Within optB86b-vdW, a parallel bilayer of boron phosphide on WS2 in AbA Bc stacking (stacking listed bottom to top, anions in uppercase, layers strained to a common in-plane lattice constant) (remark: not checked against measurements) is found to have a computed electronic band gap of 0.86 eV.
SiF4 adsorbed on Si-terminated ZrSi2(021) (axes c < a < b) was studied in detailed balance with unit sticking on rev-vdW-DF2 (remark: this method missed its lab check on binding energies), where its log10(k_d/s⁻¹) for desorption at 200 °C equals 13.1, its log10(k_d/s⁻¹) for desorption at 300 °C equals 13.3 and its log10(k_d/s⁻¹) for desorption at 400 °C equals 13.4.
Ti(CH3CH(CH3)O)3 on the Al termination of Al3Ti(110) was studied in r2SCAN+rVV10//rev-vdW-DF2 (remark: the same calculation in rev-vdW-DF2 missed its lab check), where its formation energy relative to Ti(s), CH4(g), H2O(g) and H2(g) equals 1.03 eV.
adsorbed SiH3SiHSiH3 on Si-terminated tetragonal WSi2(112) was studied in rev-vdW-DF2, where its Bader charge on the adsorbate (net) equals 0.01 e, its Δφ on adsorption at 1.24 nm² per adsorbate equals -0.05 eV and its harmonic ν_max of the adsorbate equals 2147 1/cm.
Within transition-state theory on r2SCAN+rVV10, the reaction HfI4 → HfI3* + I* on clean (0001) surface of ruthenium (A = 1.01 nm², P = 10 Pa) (remark: this method missed its lab check on sticking probabilities; other bonds change too) is found to have an Arrhenius activation energy E_a with the adsorbed state as initial state, T = 250 °C of 0.09 eV, a log10(ν / s⁻¹) of the reaction out of the adsorbed state at 250 °C of 12.1, a common logarithm of the forward reaction rate coefficient (per second, from the adsorbed state) at 250 °C of 11.3, a log10 k_r (reverse reaction, k_r in s⁻¹) at 250 °C of 10.9 and a log10 of the site-normalised forward rate (s⁻¹) at 250 °C, reverse step neglected of 3.9.
the reaction CH2C(O)CHNCH2O* → CH2NCHC(CH2)O* + O* on Cu(111) was studied in harmonic transition-state theory on optB88-vdW//rev-vdW-DF2 (remark: the same calculation in rev-vdW-DF2 missed its lab check on barriers), where its log10 of the forward rate constant in s⁻¹ at 200 °C equals 3.6, its log10 of the forward rate constant in s⁻¹ at 300 °C equals 5.2, its log10 of the forward rate constant in s⁻¹ at 400 °C equals 6.3 and its log10 of the reverse reaction rate per site in s⁻¹ at unit coverages and 300 °C equals 10.7.
Within r2SCAN with half a core hole, an O atom (neighbours Zn at 1.97 Å (which has 4 O), Zn at 2.01 Å (3 O), Zn at 2.03 Å (4 O), In at 2.17 Å (6 O); 3.1 Å from the defect) at an O vacancy (charge 0; the missing O was bonded to 1 Ga and 2 Zn; nearest metals Ga at 1.5 Å, Zn at 1.6 Å, Zn at 2.0 Å, Zn at 3.5 Å and Zn at 3.6 Å) in amorphous In-Ga-Zn-O (In:Ga:Zn = 1:1:2) (smeared by 1 eV, energy axis anchored to the peak position measured for ZnO) (remark: not checked against measurements; a learned potential made the glass) is found to have a peak absorption cross section at the oxygen K edge (1st peak out of 4) of 1.12 Mb, a σ_peak (O K-edge, 2nd of 4 peaks) of 0.93 Mb, an O K-edge XAS peak height (absolute cross section, 3rd of 4 peaks) of 0.71 Mb and a peak absorption cross section σ_peak at the oxygen K edge (4th peak out of 4) of 0.41 Mb.
The band of the O-C stretch of CH3 bonded to O (mixed with the skeletal bend at Si bonded to C, two O and Si; 3 modes per cell) at the reacting site after the step Si-H* + Si(nPr)(OMe)3 → Si-Si(nPr)(OMe)2* + MeOH on H-terminated Si(100)-(2×1) (one H per dimer atom) (1.2 nm² surface cell) was studied in PBEsol (remark: not checked against measurements; the product may have lower forms; rough, from few k-points), where its infrared intensity per cell, sum of the two in-plane polarizations equals 590 km/mol.
Within ωB97M-V//ωB97X-D3(BJ), the gas-phase dissociation VO(OiPr)⁻ → VO + OiPr⁻ (remark: not checked against measurements) is found to have a 0 K dissociation energy of 3.62 eV.
Within ωB97M-V//ωB97X-D3(BJ), the dissociative attachment process e + TaCl4I → Cl⁻ + TaCl3I in the gas phase (remark: not checked against measurements) is found to have a thermodynamic threshold (T = 0 K) of -0.13 eV.
gaseous FeI2 (name: iron diiodide) was studied in r2SCAN-D4//ωB97X-D3(BJ) (remark: not checked against measurements; a ground state's spin is unsure), where its adiabatic ionization energy equals 8.63 eV.
a rearranged form of amorphous Si3N4 with F and NH, after replacing 3.4 N per nm² by 3 F each (1.16 nm² supercell) was studied in r2SCAN+rVV10 (remark: a rebuilt layer, which a real surface needn't reach; one patch of a glass that a learned potential made), where its q_Si from Bader analysis before modification, averaged over surface Si that will bond to 1 added F equals 3.22 e, its ⟨q_Bader⟩ after modification, surface Si coordinated by 1 added F equals 3.27 e, its avg. Si-N back bond length, surface before modification, intact bonds, surface Si with 1 added F equals 1.745 Å and its mean d(Si–N) of intact back bonds, post-modification, surface Si with 1 added F equals 1.751 Å.
Within r²SCAN, Ir substituting for Al at the metastable form of the coincidence interface of IrAl(110) with O-terminated α-quartz SiO2(0001) (one antisite atom per 1.27 nm², 10:6 coincidence of surface cells, 0° rotation, SiO2 strained by 1.4% and -0.6%) (remark: not checked against measurements; an idealized interface, with no sites tried inside the SiO2; the partner has distorted; the clean interface may be only metastable; the host has moments that may be an artifact) is found to have a segregation energy at the most stable site, relative to a substitutional site in bulk IrAl (negative = favorable segregation) of -1.31 eV.
Within rev-vdW-DF2, the surface reaction SiF_ad → F_ad + Si_ad on the Ni termination of δ-Ni2Si(100) (unit cell with b < a < c) (remark: not checked against measurements; the surface itself rearranges) is found to have a ΔE_r (each adsorbed species calculated separately) of 0.49 eV.
Within HSE06, a scandium substitutional on indium in zinc-blende InP (F-43m) (each chemical potential set to the energy per atom of the pure element) (remark: a hybrid suits this metal reservoir poorly; not checked against measurements) is found to have a defect formation energy with E_F halfway between the VBM and CBM of -1.46 eV, a lowest-formation-energy charge state at midgap of 0.00 e and a formation energy at the VBM for charge state 0 of -1.46 eV.
Within transition-state theory on rev-vdW-DF2//r2SCAN+rVV10, the reaction SiH(NMe2)3 → Si(NMe2)3* + H* (SiH(NMe2)3 = tris(dimethylamino)silane) at a full inhibitor layer of butanethiol (bound by BuSH → C4H9* + S* + ½ H2; 2.7 per nm²), less one molecule per cell, on bare W(110) (1.48 nm² cell, gas at 10 Pa) (remark: not checked against measurements; assumes that the H is carried off; the inhibitors move aside, over an unknown barrier; with estimated vibrations) is found to have a log₁₀ of the net reaction rate per surface site (s⁻¹) at 150 °C, side reactions ignored of 4.3, a log₁₀ of the net reaction rate per surface site (s⁻¹) at 250 °C, side reactions ignored of 4.3 and a log₁₀ of the net reaction rate per surface site (s⁻¹) at 350 °C, side reactions ignored of 4.2.
Within r2SCAN with semicore states, a Zn atom (bonded to 4 O at 1.87 to 2.09 Å) in In-Zn-O in the amorphous phase (In:Zn at. ratio 1:3) (quenched structure 1, no defects) (remark: such values missed their lab check; a learned potential made the glass; the sign means little, as η is near 1) is found to have a nuclear quadrupole coupling constant C_Q of ⁶⁷Zn of 21.4 MHz.
The 14 O atoms (those within 4 Å of the defect) at an O vacancy holding one H (charge -1; as H on metal; the missing O was bonded to 2 In and 1 Ga; nearest metals Ga at 1.8 Å, In at 1.8 Å, In at 2.0 Å, Ga at 3.2 Å and Ga at 3.2 Å) in amorphous In-Ga-Zn oxide (In:Ga:Zn = 1:3:2) was studied in r²SCAN (remark: not checked against measurements; a learned potential made the glass; it may ionize in a larger cell; metals trap two of the electrons, and in HSE06 such forms are almost never as stable as charge +1; without the cell's charged background, about 0.2 eV higher per unit of positive charge), where its mean initial-state chemical shift in O 1s binding energy with respect to the same sites in the defect-free host equals -0.08 eV.
4-atom Al cluster on the Pt(111) surface (most stable cluster geometry obtained, surface reaction not included) was studied in r2SCAN+rVV10 (remark: this method missed its lab check; a larger cell may hold a lower, longer shape; rests on an intact structure that is metastable against reacting with the surface; the program warned about an electronic state), where its island binding energy per atom with respect to well-separated adatoms (> 0 if bound) equals -0.12 eV, its adatom detachment energy (one atom, final state an isolated adatom) equals -0.20 eV, its energy per metal atom referenced to the bulk phase of the metal equals -1.42 eV, its cohesive energy per atom of the adsorbed cluster, including its bonding to the surface, vs. free atoms (positive = bound) equals 5.16 eV and its fragmentation energy into adsorbed clusters of 2 and 2 atoms equals -0.22 eV.
Br2 on the 0.25 ML fcc-O (2×2) precovered Ir(111) surface (adsorbed as the whole molecule, 0.98 per square nanometre) was studied in r2SCAN+rVV10 (remark: at best metastable, as a reacted form is lower in r2SCAN+rVV10), where its Bader charge on the adsorbate (net, positive for electron loss) equals -0.14 e and its change in surface work function due to the adsorbate equals 0.25 eV.
an isolated pair of neutral As and Bi atoms (lowest electronic state found, head-on collision, by centre-of-mass energy) was studied in scalar-relativistic LDA (remark: not checked against measurements), where its r_min at 300 eV equals 0.947 Å, its r_min at 1000 eV equals 0.703 Å and its r_min at 3000 eV equals 0.513 Å.
Within r2SCAN+rVV10//rev-vdW-DF2, the reaction cyclo[CH(O)CHCHCHCH]* → (Cp)* + O* on Mo(111) (remark: the same calculation in rev-vdW-DF2 missed its lab check) is found to have a forward barrier E_a,fwd, referenced to the adsorbed reactant of 0.24 eV.
An O atom (in C5H8O2; bonded to C, and to Si of the surface) of reacted acetylacetone (enol) (turned into C6H11O2 (with CH3 from the slab, on Si)) on a-SiO2 (4.1 Si-CH3/nm²) (surface coverage 0.69 nm⁻²) was studied in HSE06 ΔSCF on r2SCAN+rVV10 geometries (remark: its lab check passed, but had no case like this; one small patch, and a learned potential made the glass; other products may be lower), where its O 1s core ionization energy (relative to the vacuum level of the surface with no adsorbate, calibrated using one experimental peak) equals 537.54 eV and its O 1s chemical shift referenced to the substrate's own O 1s line equals 0.26 eV.
one Y atom on free-standing pristine monolayer InSe (at its deepest site) was studied in r2SCAN+rVV10 (remark: a lower state that displaces an atom of the sheet isn't counted), where its out-of-plane distance from the centre plane of the sheet equals 0.99 Å, its atoms-in-molecules (AIM) charge on Y equals 1.85 e, its minimum Y–Se distance equals 2.75 Å and its minimum Y–In distance equals 3.03 Å.
An O atom (bonded to 3 In and 1 Zn; 3.93 Å from the defect) at an O vacancy (charge +2; the missing O was bonded to 4 In; nearest metals In at 2.2 Å, In at 2.5 Å, In at 2.6 Å, In at 2.6 Å and In at 3.7 Å) in amorphous In-Ga-Zn-O (In:Ga:Zn = 10:1:1) was studied in r²SCAN (remark: such values missed their lab check; a learned potential made the glass), where its C_Q(¹⁷O) equals 3.54 MHz and its EFG asymmetry parameter η equals 0.29.
Within LDA, wurtzite Al0.75Sc0.25N with Si on 4.17% of the cation sites and C on 4.17% of the anion sites (stress-free, one quasi-random Al34Sc12Si2C2N46 cell, single domain) (remark: not checked against measurements) is found to have a piezoelectric coefficient e33 of 2.68 C/m², a piezoelectric coefficient e31 of -0.81 C/m², a piezoelectric coefficient e15 of -0.28 C/m² and an e31,f of -2.44 C/m².
Within r2SCAN+rVV10, the P21/c monoclinic phase of ZrO2 with Fe dopants at 18.8% of cation sites and charge-neutralizing O vacancies at 4.69% of sites (stress-free, Zr26Fe6O61 SQS supercell, one configuration) (remark: an electronic state is unsure) is found to have a Q_Bader(Fe), mean of 1.86 e, a Q_Bader(Zr), mean of 2.67 e and a Q_Bader(O), mean of -1.32 e.
Within HSE06, the silicon-vacancy pair (Si_C–V_C) in 4H-SiC (4H polytype, charge +1, spin 1/2, on the quasi-cubic site of C and the quasi-cubic site of C, about C1 symmetry, nucleus: C with 4 Si at 1.86 to 1.91 Å, 4.96 Å from the atom with the most spin) is found to have a ¹³C isotropic hyperfine parameter a_iso of 27.6 MHz, a ¹³C anisotropic hyperfine parameter b (A∥ = a + 2b) of 4.32 MHz, a spin density integrated over the atom's Voronoi cell of 0.042 electrons, a s contribution to the site's PAW-sphere spin magnetisation of 0.004 electrons and a PAW-sphere p spin population of the atom of 0.023 electrons.
the gas-phase reaction CH3CH2CH2CH2CH3 → CH3CH2CH2CH2 + CH3 was studied in optB88-vdW//PBE0-D3(BJ) (remark: not checked against measurements), where its molar enthalpy of reaction at 298 K equals 358.1 kJ mol⁻¹.
the aqueous cleavage of the Zr-O bond of Zr(OH)2F-OZr(OH)3 (a cluster model of ZrO2) by HF (3 further explicit waters, etchant at 1 mol/L, a path on which the metal first binds the new group) was studied in ωB97M-V/C-PCM//B3LYP-D4 (remark: this method missed its lab check; another path, with a much lower barrier, may be taken instead; the metal has fewer neighbors than in many solids, so may react far more easily than its film; the metal may hold too few waters; ωB97M-V's barriers on metals are below measured ones; forms with a further bridge, which can be much lower, were left out), where its ΔG‡(25 °C, largest rise from reactants or any earlier minimum) equals 17.9 kJ mol⁻¹ and its log10 of the reaction rate per bond in 1/s from the Eyring equation at 25 °C with 1 M etchant equals 9.7.
Within r2SCAN+rVV10, polar o-HfO2 with 6.25% of the cations replaced by Ce ((001)-oriented film at +1% biaxial strain, single Hf30Ce2O64 special quasirandom structure) is found to have an effective coordination number of Ce of 6.7, an average first-shell bond length of Ce of 2.270 Å, an effective coordination number of Hf of 6.7, an average first-shell bond length of Hf of 2.141 Å, an effective coordination number of O of 3.4 and an average first-shell bond length of O of 2.146 Å.
Within LAK on r2SCAN geometries, an O atom (bonded to 1 In and 2 Zn at 1.88 to 2.10 Å) in In-Zn-O in the amorphous phase (In:Zn at. ratio 2:1) (quenched structure 1, no defects) (remark: such values missed their lab check; a learned potential made the glass) is found to have a C_Q(¹⁷O) of 3.79 MHz.